Simulation summary

Task: estimate the r2SCAN meta-GGA result for Mo3VSi8 (space group P4/mmm, #123).
Answer: incompressibility 208 GPa